Computed values

| Compound | Case | Method | Remark | Quadrupole coupling C_Q of ¹⁷O [MHz] |
|---|---|---|---|---|
| glassy InGaZnO$_{4}$ | O atom (bonded to 1 In, 1 Ga and 2 Zn; 3.07 Å from the defect) at an O vacancy (charge +2; the missing O was bonded to 1 In, 2 Ga and 1 Zn; nearest metals Ga at 2.3 Å, In at 2.4 Å, Ga at 2.5 Å, Ga at 2.8 Å and Zn at 2.9 Å) | HSE06 on r²SCAN geometries | such values missed their lab check; a learned potential made the glass | 3.21 |